Computed values

According to LAK on r²SCAN geometries, a Ga atom (bonded to 5 O; to 4 O without the defect; 3.33 Å from the defect) at an O vacancy holding one H (charge +1; as H on metal; the missing O was bonded to 2 In and 1 Zn; nearest metals Zn at 1.8 Å, In at 2.1 Å, In at 2.1 Å, Ga at 3.3 Å and Zn at 3.5 Å) in melt-quenched amorphous InGaZnO4 (quench rate 3 K/ps) (remark: such values missed their lab check; a learned potential made the glass) has a C_Q(⁷¹Ga) of -12.5 MHz.